First-principles data

| crystal | space group | functional | volume per atom [Å³ per atom] |
|---|---|---|---|
| CdPbAg2O4 | C2/m | r2SCAN | 15.9 |
| Ga2TaGe2 | Pmma | r2SCAN | 18.1 |
| Fr2Te | Fm-3m | r2SCAN | 63.1 |
| SiAs4O12 | Cmmm | r2SCAN | 9.2 |